compound & symmetry & system & method & mean distance to the nearest neighbour [Å] & mean distance from the Sb site to its 2 nearest neighbours [Å] \\
\hline
BePSbSn & Cc, No. 9 & cell parameters taken from BeSnPAs & r2SCAN meta-GGA & 2.252 & 2.362 \\